DFT results

| compound | symmetry | case | functional | remark | substitution energy [eV] |
|---|---|---|---|---|---|
| Ba3BiO9Sc2 | P-3m1 | Sr substitutional on Ba (site 2 of 2), 1 out of 6 | rev-vdW-DF2 | doubtful: it includes the strain energy of another functional's geometry | 0.27 |